Calculated properties

r²SCAN run on IrEu₂LiO₆ (P2₁/c, no. 14) finished: 2p-projected electron count per O site in the occupied bands = 4.8, band center ε_2p − E_F of occupied O states = -3.53 eV
r²SCAN+rVV10 run on KHg2AuBr8 (P-1) finished: 3p-projected electron count per K site in the occupied bands = 6.0, centroid of the occupied K 3p PDOS (E_VBM = 0) = -12.15 eV, 5d-projected electron count per Hg site in the occupied bands = 9.9, centroid of the occupied Hg 5d PDOS (E_VBM = 0) = -5.84 eV, 5d-projected electron count per Au site in the occupied bands = 9.2, centroid of the occupied Au 5d PDOS (E_VBM = 0) = -3.75 eV
r²SCAN run on La8PtSn2 (C2/m) finished: 5d-projected electron count per La site in the occupied bands = 2.2, band center ε_5d − E_F of occupied La states = -1.39 eV, 4f-projected electron count per La site in the occupied bands = 0.1, band center ε_4f − E_F of occupied La states = -1.22 eV, 5d-projected electron count per Pt site in the occupied bands = 8.8, band center ε_5d − E_F of occupied Pt states = -3.68 eV
r²SCAN run on SnCr₃Cu₂S₈ (R3̄m, no. 166) finished: 3d-projected electron count per Cu site in the occupied bands = 9.6, band center ε_3d − E_F of occupied Cu states = -1.96 eV, 3d-projected electron count per Cr site in the occupied bands = 4.7, band center ε_3d − E_F of occupied Cr states = -2.18 eV, 5s-projected electron count per Sn site in the occupied bands = 1.2, band center ε_5s − E_F of occupied Sn states = -8.14 eV
r²SCAN+rVV10 run on RbYGeSe3 (P21/m) finished: 4p-projected electron count per Rb site in the occupied bands = 6.0, centroid of the occupied Rb 4p PDOS (E_VBM = 0) = -11.02 eV, 4d-projected electron count per Y site in the occupied bands = 1.8, 4s-projected electron count per Ge site in the occupied bands = 1.7, centroid of the occupied Ge 4s PDOS (E_VBM = 0) = -7.21 eV, 4p-projected electron count per Ge site in the occupied bands = 2.2
r²SCAN+rVV10 run on (NH₄)₂HgCl₄·H₂O (Pbam, no. 55) finished: 2p-projected electron count per N site in the occupied bands = 4.2, centroid of the occupied N 2p PDOS (E_VBM = 0) = -7.47 eV, 1s-projected electron count per H site in the occupied bands = 0.4, centroid of the occupied H 1s PDOS (E_VBM = 0) = -7.48 eV, 5d-projected electron count per Hg site in the occupied bands = 9.9, centroid of the occupied Hg 5d PDOS (E_VBM = 0) = -5.14 eV
r²SCAN run on InRuLa₂ (Amm2, no. 38) finished: 5s-projected electron count per In site in the occupied bands = 1.2, band center ε_5s − E_F of occupied In states = -5.61 eV, 5p-projected electron count per In site in the occupied bands = 2.1, band center ε_5p − E_F of occupied In states = -1.67 eV
r²SCAN+U run on CrZnAc₂O₆ (P4/mmm, no. 123) finished: 5f-projected electron count per Ac site in the occupied bands = 0.4, centroid of the occupied Ac 5f PDOS (E_VBM = 0) = -3.19 eV, 2p-projected electron count per O site in the occupied bands = 4.9, centroid of the occupied O 2p PDOS (E_VBM = 0) = -3.07 eV